Task: estimate the HSE result for monoclinic InAl₅Ga₂N₈ [Pm] (remark: doubtful: it includes the strain energy of another functional's geometry).
Answer: E_mix (ref. GaAl₃N₄ and GaIn₃N₄, both Pmn21) 24.19 meV atom⁻¹